First-principles data

ZrAg2Si2 [I4/mmm, No. 139], (0 0 1) facet by r²SCAN → surface energy per unit area 1.02 J/m^2